Computed values

Task: estimate the ωB97M-V/SMD//B3LYP-D4 result for the aqueous oxidation of the Si-Si bond of SiH-Si at a corner of a ten-atom cage cut from silicon and capped with H, as on a (111) face (a cluster model of silicon) by ClO⁻ (3 further explicit waters, etchant at 1 mol/L, multistep oxidation) (remark: this method missed its lab check; only the oxidant's O transfer was searched, and its Cl transfer may be much faster).
Answer: Gibbs free energy barrier at 25 °C (largest rise from the reactants or any preceding minimum) 61.1 kJ/mol, log10 of the Eyring rate constant per bond (s⁻¹) at 25 °C and 1 M etchant 2.1 and per-bond log_10(k_TST/L mol⁻¹ s⁻¹) at 25 °C in the dilute limit 2.1

Task: estimate the ωB97M-V/SMD//B3LYP-D4 result for the aqueous cleavage of the Si-Si bond of SiH(SiH3)F-SiH3 (a cluster model of silicon) by water (helped by NH3) (3 further explicit waters, etchant at 1 mol/L, an alternative to the lowest path found, associative path) (remark: this method missed its lab check).
Answer: Gibbs free energy barrier at 25 °C (largest rise from the reactants or any preceding minimum) 52.8 kJ/mol

Task: estimate the ωB97M-V/C-PCM//B3LYP-D4 result for the aqueous cleavage of the Si-Si bond of Si(OH)2-Si on an edge of a ten-atom cage cut from silicon and capped with H, as on a (100) face (a cluster model of silicon) by water (helped by NH3) (3 further explicit waters, etchant at 1 mol/L, associative path) (remark: this method missed its lab check).
Answer: Gibbs free energy barrier at 25 °C (largest rise from the reactants or any preceding minimum) 53.6 kJ/mol and log10 of the Eyring rate constant per bond (s⁻¹) at 25 °C and 1 M etchant 3.4

Q: What does r2SCAN-D4/SMD//B3LYP-D4 give for Ti–O bond cleavage in Ti(OH)2F-OTi(OH)3 (a cluster model of TiO2) by HCl in aqueous solution (3 further explicit waters, etchant at 1 mol/L, its parts already together, a second alternative to the lowest path found, a path on which the metal first binds the new group) (remark: this method missed its lab check; the metal has fewer neighbors than in many solids, so may react far more easily than its film; the metal may hold too few waters; ωB97M-V's barriers on metals are below measured ones; forms with a further bridge, which can be much lower, were left out)?
A: The Gibbs free energy barrier at 25 °C (largest rise from the reactants or any preceding minimum) is 45.9 kJ/mol.